Calculated properties

Calculations on a (1 0 1) slab of AgCuIn2Se4 [I-4] (top layer Ag, then Se, from the bulk band edges) with HSE06 yield an electron affinity (EA) of 4.85 eV.

With HSE06, we obtain for a (10-14) slab of BaZn(CO3)2 [R-3] (top layer O, then O and CO, from the bulk band edges) an electron affinity (EA) of 1.40 eV.

Calculations on a (1 1 0) slab of Ba2ZnF6 [Cmce] (top layer F, then Ba, from the bulk band edges) with r²SCAN yield an electron affinity (EA) of 0.71 eV.

With HSE06, we obtain for a (1 1 0) slab of Cu2InAlTe4 [I-4] (top layer Te, then CuAl, from the bulk band edges) an electron affinity (EA) of 3.78 eV.

With HSE06, we obtain for a (01-120) slab of CdAl4As4Se [R3m] (top layer CdAl4As4, then Se, from the bulk band edges) an electron affinity (EA) of 3.40 eV.

Calculations on a (01-15) slab of delafossite YCuO2 [R-3m] (top layer a half layer of YO2, then Cu, from the bulk band edges) with r²SCAN yield an electron affinity (EA) of 2.28 eV.

Calculations on a (0 0 1) slab of Y-211 (Y-211) (top layer Cu, then 2 O, from the bulk band edges) with HSE06 yield an electron affinity (EA) of 1.38 eV.

When BaTiO3 (phase not stated) is measured, the electron affinity is 3.82 eV (conduction band minimum relative to vacuum). Calculations on the (10-10) surface of hexagonal BaTiO3 [P63/mmc] (ending in half a plane of Ba2Ti2 over O, from the bulk band edges) with r²SCAN yield an electron affinity (EA) of 1.30 eV.

With HSE06, we obtain for the (11-1) surface of Mg3PdO2(BO3)2 [C2/m] (ending in O over 2 O, from the bulk band edges) an electron affinity (EA) of 4.66 eV.

With r²SCAN, we obtain for a (1 0 1) slab of scheelite-type sodium rhenate(VII) (top layer O, then O, Re and O, from the bulk band edges) an electron affinity (EA) of 5.28 eV.

With HSE06, we obtain for the (010) surface of NiMnSc2O6 [P21/c] (ending in O over O and Sc, from the bulk band edges) an electron affinity (EA) of 3.72 eV.

With r²SCAN, we obtain for a (1 1 0) slab of Ag2MgSiS4 [I-4] (top layer a half layer of AgMg, then S, from the bulk band edges) an electron affinity (EA) of 4.14 eV.

Calculations on the (02-21) surface of Sr4RhO6 [R-3c] (ending in O over Sr2O (out of Sr2O2) and O, from the bulk band edges) with HSE06 yield an electron affinity (EA) of 2.38 eV.

Calculations on a (3 0 -1) slab of Y2SnSe4 [C2/m] (top layer 2 Se, then Y, from the bulk band edges) with r2SCAN+rVV10 yield an electron affinity (EA) of 3.84 eV.

With HSE06, we obtain for a (10-14) slab of NiGeO3 [R-3] (top layer O, then 2 O, from the bulk band edges) an electron affinity (EA) of 3.63 eV.

With r2SCAN+U, we obtain for a (1 1 1) slab of Y2CoF8 [C2/m] (top layer 2 F, then F, from the bulk band edges) an electron affinity (EA) of 3.13 eV.

Calculations on a (10-14) slab of Ba2CaB6O12 [R-3c] (top layer O (out of BaO), then Ba (out of BaO) and B, from the bulk band edges) with HSE06 yield an electron affinity (EA) of 1.10 eV.

With r²SCAN, we obtain for a (1 1 0) slab of MgZnSi2P4 [I-4] (top layer P, then MgSi, from the bulk band edges) an electron affinity (EA) of 3.79 eV.

Calculations on the (201) surface of stibnite Sb2S3 [Pnma] (ending in S over 2 Sb, from the bulk band edges) with r2SCAN+rVV10 yield an electron affinity (EA) of 4.12 eV.

With r²SCAN, we obtain for a (1 1 1) slab of double perovskite barium dysprosium niobate (top layer a half layer of Dy, then BaO3, from the bulk band edges) (remark: 4f levels left out) an electron affinity (EA) of -0.33 eV.

Calculations on a (1 0 2) slab of ScSbTe3 [Pnma] (top layer Te, then SbTe (out of SbTe3), Te, Sb, Te, Sc, Sc, Te, Sb, 3 Te (out of SbTe3) and Sc, from the bulk band edges) with r2SCAN+rVV10 yield an electron affinity (EA) of 3.93 eV.

With HSE06, we obtain for a (10-12) slab of RbScCr2O8 [P-3m1] (top layer O, then O and CrO2, from the bulk band edges) an electron affinity (EA) of 4.93 eV.

With r²SCAN, we obtain for the (010) surface of MgMo3S4 [P-1] (ending in S over S and Mg, from the bulk band edges) an electron affinity (EA) of 3.53 eV.

With HSE06, we obtain for a (0 1 0) slab of Ca3In2P4 [Pnnm] (top layer Ca, then P, from the bulk band edges) an electron affinity (EA) of 1.90 eV.